MgNbCu₄ (F-43m) | r2SCAN | electrical resistivity at 300 K 44.5 μΩ cm
NbGa (Cmcm) | r2SCAN | electrical resistivity at 300 K 22.0 μΩ cm
Ni₂InSn (P6₃/mmc) | PBEsol | electrical resistivity at 300 K 7.8 μΩ cm
Y₂Pt₃PdGa₂ (P3m1) | PBEsol | electrical resistivity at 300 K 20.9 μΩ cm
Zr₂MgIn (Cmmm) | r2SCAN | electrical resistivity at 300 K 21.2 μΩ cm
ordered YTe₀.₅S₀.₅ (P6₃/mmc) | r2SCAN | electrical resistivity at 300 K 36.1 μΩ cm
Ta₃VC₂ (Pm) | r2SCAN | electrical resistivity at 300 K 20.2 μΩ cm
TaWMo₂ (C2/m) | PBEsol | electrical resistivity at 300 K 4.3 μΩ cm